Computed values

r²SCAN-D4//ωB97X-D3(BJ) run on reaction CF3COOH(g) + e⁻ → CF3CO2(g) + H⁻(g), parent molecule: trifluoroacetic acid (remark: not checked against measurements) finished: thermodynamic energy threshold E_thr at 0 K = 3.72 eV
r²SCAN-D4//ωB97X-D3(BJ) run on gas-phase dissociative electron attachment e⁻ + ZrCpMe → ZrMe⁻ + Cp (remark: not checked against measurements) finished: thermodynamic energy threshold E_thr at 0 K = 3.78 eV
ωB97M-V//ωB97X-D3(BJ) run on the gas-phase dissociative ionization e⁻ + AsMe2(iPr) → AsMe(iPr) + CH3⁺ + 2 e⁻ (remark: not checked against measurements) finished: thermodynamic energy threshold E_thr at 0 K = 12.52 eV
ωB97M-V//ωB97X-D3(BJ) run on reaction SbCl2I(g) + e⁻ → SbCl2(g) + I⁻(g) (remark: not checked against measurements) finished: thermodynamic energy threshold E_thr at 0 K = -0.90 eV